Calculated properties

The reaction Si-CH3 + H2 → Si-H + CH4 of one molecule with one Si-CH3 bond in organosilica glass (SiCOH) with equimolar CH3 and Si (model composition Si<sub>22</sub>C<sub>22</sub>O<sub>33</sub>H<sub>66</sub>) (one bond chosen as representative, 1.85 Å long, coordination 3 O + 1 C at the attacked Si and 3 H + 1 Si at the leaving C, angles to the bond at that C 110°, 111°, 112°) was studied in r²SCAN on r²SCAN+rVV10 geometries (remark: not checked against measurements; the glass is a bond-switching model), where its energy of the unreacted molecule adjacent to the bond vs. the isolated molecule and guest-free glass equals 0.09 eV.
The reaction P=O + HF → P(F)-OH of one molecule with one P=O bond in P2O5-SiO2 glass with an atomic ratio Si:P of 8:1 (model composition Si<sub>32</sub>P<sub>4</sub>O<sub>74</sub>) (at one 1.45 Å bond picked for a low product, with the attacked P bonded to 4 O, and the double bond's O to 1 P) was studied in rev-vdW-DF2 on r²SCAN+rVV10 geometries (remark: not checked against measurements; the glass is a bond-switching model), where its energy of the unreacted molecule adjacent to the bond vs. the isolated molecule and guest-free glass equals -0.55 eV.
The reaction Si-N + H2O → Si-OH + H-N of one molecule with one Si-N bond in Si<sub>52</sub>N<sub>56</sub>H<sub>16</sub> model of Si-rich a-SiN:H with 13% hydrogen content (single representative site, d(Si–N) = 1.75 Å, attacked Si coordination: 1 H + 3 N, leaving N coordination: 3 Si, ∠Si–N–Si = 108° and 125° to the breaking bond) was studied in rev-vdW-DF2 on r²SCAN+rVV10 geometries (remark: not checked against measurements; the glass is a bond-switching model; other bonds change too), where its energy of the unreacted molecule adjacent to the bond vs. the isolated molecule and guest-free glass equals -0.54 eV.
The reaction Si-O + HCl → Si-Cl + H-O of one molecule with one Si-O bond in carbon-bridged OSG (SiCOH) with bridging CH<sub>2</sub>:O = 1:3 (model Si<sub>32</sub>C<sub>16</sub>O<sub>48</sub>H<sub>32</sub>) (attack on Si bonded to 3 O and 1 C, cleaving one typical 1.62 Å bond to O that bridges 2 Si at 142°) was studied in r²SCAN+rVV10 (remark: not checked against measurements; the glass is a bond-switching model), where its energy of the unreacted molecule adjacent to the bond vs. the isolated molecule and guest-free glass equals -0.24 eV.
The reaction B-O + HCl → B-Cl + H-O of one molecule with one B-O bond in B- and P-doped silica glass with B:P:Si = 3:2:14 (simulated as Si<sub>28</sub>B<sub>6</sub>P<sub>4</sub>O<sub>75</sub>) (one bond selected for low product energy, r = 1.35 Å, CN(attacked B) = 3 O, CN(leaving O) = 1 B + 1 Si, angle at the leaving atom 134°) was studied in PBE0-D3(BJ) on r²SCAN+rVV10 geometries (remark: not checked against measurements; the glass is a bond-switching model), where its energy of the unreacted molecule adjacent to the bond vs. the isolated molecule and guest-free glass equals 0.00 eV.
Within r²SCAN on r²SCAN+rVV10 geometries, the reaction Al-N + H2O → Al-OH + H-N of one molecule with one Al-N bond in Al<sub>3</sub>O<sub>3</sub>N glass (local environment of one typical 1.82 Å bond: 2 O and 2 N around the attacked Al, 4 Al around the leaving N, whose remaining bonds make 106°, 115° and 127° with that bond) (remark: not checked against measurements; a learned potential made the glass; other bonds change too; the search is unsure in glasses with a metal) is found to have an energy of the unreacted molecule adjacent to the bond vs. the isolated molecule and guest-free glass of 0.55 eV.
Within r²SCAN on r²SCAN+rVV10 geometries, the reaction Si-N + HF → Si-F + H-N of one molecule with one Si-N bond in amorphous SiCN:H dielectric whose H atomic fraction is 39% (represented by Si<sub>36</sub>N<sub>22</sub>C<sub>28</sub>H<sub>54</sub>) (at one 1.77 Å bond picked for a low transition state, with the attacked Si bonded to 1 H and 3 N, and the leaving N to 1 H and 2 Si at angles of 114° and 126° to the bond) (remark: not checked against measurements; the glass is a bond-switching model) is found to have an energy of the unreacted molecule adjacent to the bond vs. the isolated molecule and guest-free glass of -0.61 eV.
The reaction Ge-O + H2 → Ge-H + H-O of one molecule with one Ge-O bond in GeO<sub>2</sub> glass (one site selected for a low-lying transition state and product, d(Ge–O) = 1.77 Å, ∠Ge–O–Ge = 114°, attacked Ge with 4 O neighbors, leaving O with 2 Ge) was studied in rev-vdW-DF2 on r²SCAN+rVV10 geometries (remark: not checked against measurements; a learned potential made the glass), where its energy of the unreacted molecule adjacent to the bond vs. the isolated molecule and guest-free glass equals 0.21 eV.
The reaction Si-O + H2O → Si-OH + H-O of one molecule with one Si-O bond in OSG (SiCOH) with two methyl groups per three Si atoms (modeled as Si<sub>27</sub>C<sub>18</sub>O<sub>45</sub>H<sub>54</sub>) (single reaction site picked for a low TS: breaking bond 1.61 Å, first shell of attacked Si 4 O, first shell of leaving O 2 Si, angle at leaving atom 133°) was studied in r²SCAN on r²SCAN+rVV10 geometries (remark: not checked against measurements; the glass is a bond-switching model), where its energy of the unreacted molecule adjacent to the bond vs. the isolated molecule and guest-free glass equals -0.05 eV.
Within r²SCAN on r²SCAN+rVV10 geometries, the reaction Ti-O + NH3 → Ti-NH2 + H-O of one molecule with one Ti-O bond in amorphous TiO2 (at one 1.78 Å bond picked for a low transition state, with the attacked Ti bonded to 5 O, and the leaving O to 2 Ti at an angle of 131° to the bond) (remark: not checked against measurements; a learned potential made the glass; the search is unsure in glasses with a metal) is found to have an energy of the unreacted molecule adjacent to the bond vs. the isolated molecule and guest-free glass of -0.25 eV.
The reaction Si-O + H2 → Si-H + H-O of one molecule with one Si-O bond in amorphous SiOCN with 11 at.% H (Si<sub>40</sub>O<sub>40</sub>N<sub>18</sub>C<sub>10</sub>H<sub>14</sub> model) (at a representative 1.63 Å Si–O bond, attacked Si coordinated by 2 O, 1 N and 1 C, leaving O by 2 Si, Si–O–Si angle 126°) was studied in r²SCAN+rVV10 (remark: not checked against measurements; the glass is a bond-switching model), where its energy of the unreacted molecule adjacent to the bond vs. the isolated molecule and guest-free glass equals -0.13 eV.
Within PBE0-D3(BJ) on r²SCAN+rVV10 geometries, the reaction Si-O + HF → Si-F + H-O of one molecule with one Si-O bond in SiO<sub>2</sub> glass (single typical site: bond length 1.62 Å, Si under attack with 4 O neighbors, departing O with 2 Si neighbors and a bond angle of 128°) (remark: not checked against measurements; a learned potential made the glass) is found to have an energy of the unreacted molecule adjacent to the bond vs. the isolated molecule and guest-free glass of -0.24 eV.
The reaction Si-N + NH3 → Si-NH2 + H-N of one molecule with one Si-N bond in Si<sub>2</sub>N<sub>2</sub>O glass (scission of a representative 1.75 Å bond, with 4 N around the attacked silicon and 3 Si around the leaving nitrogen, whose other bonds lie 90° and 151° from it) was studied in r²SCAN on r²SCAN+rVV10 geometries (remark: not checked against measurements; a learned potential made the glass; other bonds change too), where its energy of the unreacted molecule adjacent to the bond vs. the isolated molecule and guest-free glass equals 0.83 eV.
Within PBE0-D3(BJ) on r²SCAN+rVV10 geometries, the reaction Si-Si + HF → Si-F + H-Si of one molecule with one Si-Si bond in amorphous SiOₓ with x = 1.75 (modelled as Si40O70) (at one 2.35 Å bond picked for a low product, with the attacked Si bonded to 3 O and 1 Si, and the leaving Si to 3 O and 1 Si at angles of 106°, 111° and 113° to the bond) (remark: not checked against measurements; the glass is a bond-switching model) is found to have an energy of the unreacted molecule adjacent to the bond vs. the isolated molecule and guest-free glass of -0.40 eV.
Within r²SCAN on r²SCAN+rVV10 geometries, the reaction Si-CH3 + HCl → Si-Cl + CH4 of one molecule with one Si-CH3 bond in hydrogenated amorphous silicon carbide (SiC:H) with 42% H (modelled as Si40C44H60) (at one 1.88 Å bond picked for a low transition state and as typical, with the attacked Si bonded to 4 C, and the leaving C to 3 H and 1 Si at angles of 106°, 108° and 120° to the bond) (remark: not checked against measurements; the glass is a bond-switching model) is found to have an energy of the unreacted molecule adjacent to the bond vs. the isolated molecule and guest-free glass of 0.58 eV.
Within r²SCAN+rVV10, the reaction Si-H + NH3 → Si-NH2 + H2 of one molecule with one Si-H bond in amorphous silicon nitride with 20 at.% incorporated H (SiN:H, simulated as Si<sub>44</sub>N<sub>62</sub>H<sub>26</sub>) (for one representative 1.48 Å bond, attacked Si with Si–H 1.48 Å and Si–N 1.73, 1.74 and 1.81 Å, leaving H bonded to 1 Si) (remark: not checked against measurements; the glass is a bond-switching model; includes a lasting rearrangement of the glass) is found to have an energy of the unreacted molecule adjacent to the bond vs. the isolated molecule and guest-free glass of -0.23 eV.
Within PBE0-D3(BJ) on r²SCAN+rVV10 geometries, the reaction Si-O + H2O → Si-OH + H-O of one molecule with one Si-O bond in amorphous Na2Si2O5 (at one 1.57 Å bond picked for a low transition state, with the attacked Si bonded to 4 O, and the leaving O to 1 Si and 3 Na at angles of 92°, 100° and 147° to the bond) (remark: not checked against measurements; a learned potential made the glass; other bonds change too; the search is unsure in glasses with a metal) is found to have an energy of the unreacted molecule adjacent to the bond vs. the isolated molecule and guest-free glass of -0.64 eV.
The reaction Al-O + HBr → Al-Br + H-O of one molecule with one Al-O bond in Al<sub>2</sub>O<sub>3</sub> glass (scission of a representative 1.74 Å bond, with 4 O around the attacked aluminum and 3 Al around the leaving oxygen, whose other bonds lie 114° and 116° from it) was studied in r²SCAN+rVV10 (remark: not checked against measurements; a learned potential made the glass; other bonds change too; the search is unsure in glasses with a metal), where its energy of the unreacted molecule adjacent to the bond vs. the isolated molecule and guest-free glass equals 1.63 eV.
The reaction Si-F + HCl → Si-Cl + HF of one molecule with one Si-F bond in fluorine-doped silicate glass (SiOF) with 7 at% F (Si<sub>36</sub>F<sub>8</sub>O<sub>68</sub> supercell) (one representative 1.57 Å bond, attacked Si coordinated by 1 F and 3 O, leaving F by 1 Si) was studied in PBE0-D3(BJ) on r²SCAN+rVV10 geometries (remark: not checked against measurements; the glass is a bond-switching model), where its energy of the unreacted molecule adjacent to the bond vs. the isolated molecule and guest-free glass equals -0.37 eV.
The reaction Si-O + HCl → Si-Cl + H-O of one molecule with one Si-O bond in amorphous SiO<sub>2</sub> (OH/Si = 1/6, modeled as Si<sub>36</sub>O<sub>75</sub>H<sub>6</sub>) (single typical site: bond length 1.59 Å, Si under attack with 4 O neighbors, departing O with 2 Si neighbors and a bond angle of 172°) was studied in rev-vdW-DF2 on r²SCAN+rVV10 geometries (remark: not checked against measurements; the glass is a bond-switching model), where its energy of the unreacted molecule adjacent to the bond vs. the isolated molecule and guest-free glass equals 0.16 eV.
Within rev-vdW-DF2 on r²SCAN+rVV10 geometries, the reaction Si-O + H2O → Si-OH + H-O of one molecule with one Si-O bond in Si<sub>30</sub>C<sub>10</sub>O<sub>55</sub>H<sub>30</sub> model of organosilicate glass (SiCOH) with a methyl-to-silicon ratio of 1:3 (single typical site: bond length 1.62 Å, Si under attack with 4 O neighbors, departing O with 2 Si neighbors and a bond angle of 132°) (remark: not checked against measurements; the glass is a bond-switching model) is found to have an energy of the unreacted molecule adjacent to the bond vs. the isolated molecule and guest-free glass of -0.42 eV.
Within r²SCAN on r²SCAN+rVV10 geometries, the reaction Si-O + H2O → Si-OH + H-O of one molecule with one Si-O bond in Y<sub>2</sub>Si<sub>2</sub>O<sub>7</sub> glass (at a representative 1.66 Å Si–O bond, with the attacked Si coordinated by 4 O, and the leaving O by 1 Si and 2 Y at 99° and 126° to that bond) (remark: not checked against measurements; a learned potential made the glass; other bonds change too; the search is unsure in glasses with a metal) is found to have an energy of the unreacted molecule adjacent to the bond vs. the isolated molecule and guest-free glass of 0.79 eV.
The reaction Si-O + H2O → Si-OH + H-O of one molecule with one Si-O bond in silicon oxycarbide (amorphous, 9 at% C, 0 at% H, model formula Si<sub>42</sub>C<sub>10</sub>O<sub>64</sub>) (single typical site: bond length 1.63 Å, Si under attack with 4 O neighbors, departing O with 2 Si neighbors and a bond angle of 134°) was studied in r²SCAN on r²SCAN+rVV10 geometries (remark: not checked against measurements; the glass is a bond-switching model), where its energy of the unreacted molecule adjacent to the bond vs. the isolated molecule and guest-free glass equals 0.05 eV.
Within PBE0-D3(BJ) on r²SCAN+rVV10 geometries, the reaction Si-N + NH3 → Si-NH2 + H-N of one molecule with one Si-N bond in amorphous SiCN:H dielectric whose H atomic fraction is 21% (represented by Si<sub>46</sub>N<sub>32</sub>C<sub>26</sub>H<sub>28</sub>) (at one 1.79 Å bond picked for a low transition state and for a low product, with the attacked Si bonded to 1 H and 3 N, and the leaving N to 3 Si at angles of 89° and 120° to the bond) (remark: not checked against measurements; the glass is a bond-switching model; this glass's gap and easiest reactions may be those of defects) is found to have an energy of the unreacted molecule adjacent to the bond vs. the isolated molecule and guest-free glass of 0.17 eV.